DFT-PBEsol run on tetragonal Y2Zr2MoH6 (I4/mmm) finished: density = 5.86 g/cm³, states at Fermi level = 0.47 per eV per atom